Computed values

GeSiO4 (I-4) by r²SCAN → density 2.98 g/cm³, energy above competing phases 50 meV/atom, cohesive energy 5.69 eV/atom
Nb5Si2As(105) surface (I4/mcm) by r2SCAN+rVV10 → surface energy 2.65 J/m²